First-principles data

We ran vdW-DF-C09 on NbGeAs (P4/nmm, tetragonal) and found that its volume is 17 Å³ per atom.